DFT results

According to r2SCAN, spinel CdAl2O4(100) has an ionization potential (IP) of 5.69 eV. According to r2SCAN, the (110) surface of TaMo2O6 (space group P42/mnm) has an ionization potential (IP) of 5.30 eV. At the r2SCAN level, Gd8Al7SiO24(02-3) (space group P-1, triclinic) shows an ionization potential (IP) of 3.41 eV. According to r2SCAN, rutile GeO2(201) (space group P42/mnm, tetragonal) has an ionization potential (IP) of 7.62 eV. According to r2SCAN, the (11-3) surface of Sr2LaBiO6 (space group P21/c) has an ionization potential (IP) of 5.00 eV. According to r2SCAN, SrO2(001) (space group I4/mmm, tetragonal) has an ionization potential (IP) of 5.07 eV. At the r2SCAN level, ordered CdTe0.2Se0.8(11-20) (space group R3m, rhombohedral) shows an ionization potential (IP) of 5.77 eV. According to r2SCAN, Rb2Nb3Cl9(001) (space group C2/m, monoclinic) has an ionization potential (IP) of 4.69 eV. According to r2SCAN+rVV10, HfSe2S(001) (space group P21/m, monoclinic) has an ionization potential (IP) of 5.77 eV. At the r2SCAN level, the (100) surface of epsilon-Ag2V4O11 (space group C2/m) shows an ionization potential (IP) of 6.65 eV. According to r2SCAN, tetragonal perovskite BaTiO3(210) has an ionization potential (IP) of 5.62 eV. According to r2SCAN+rVV10, the (0001) surface of beta-GaS (space group P63/mmc) has an ionization potential (IP) of 6.18 eV. In experiments on GaS (P63/mmc), the ionisation energy is 6.5 eV. At the r2SCAN level, NaSrHfSbO6(110) (space group F-43m, cubic) shows an ionization potential (IP) of 6.70 eV. At the r2SCAN+rVV10 level, the (001) surface of Cu2CdGeS4 (space group I-42m) shows an ionization potential (IP) of 5.13 eV. At the r2SCAN level, SrGaSiH(11-20) (space group P3m1, trigonal) shows an ionization potential (IP) of 3.91 eV. According to r2SCAN, Sr24Hf5SbO36(11-20) (space group P-3, trigonal) has an ionization potential (IP) of 1.91 eV. According to r2SCAN, the (11-20) surface of MgCdPo2 (space group R3m) has an ionization potential (IP) of 5.33 eV. At the r2SCAN level, beta-CaB4O7(010) shows an ionization potential (IP) of 6.54 eV. According to r2SCAN, CuGeAsS(010) (space group Cc, monoclinic) has an ionization potential (IP) of 5.17 eV. According to r2SCAN+rVV10, Dy3S2Cl5(010) (space group Pnma, orthorhombic) (remark: 4f levels left out) has an ionization potential (IP) of 7.37 eV. According to r2SCAN+rVV10, the (0001) surface of ilmenite-type TiSnO3 (space group R-3) has an ionization potential (IP) of 4.93 eV. At the r2SCAN level, CsYCdSe3(010) (space group Cmcm, orthorhombic) shows an ionization potential (IP) of 3.16 eV. According to r2SCAN+rVV10, ZnBe3Te4(102) (space group I-42m, tetragonal) has an ionization potential (IP) of 5.50 eV. At the r2SCAN+rVV10 level, KAg2BiS3(010) (space group P-1, triclinic) shows an ionization potential (IP) of 4.14 eV.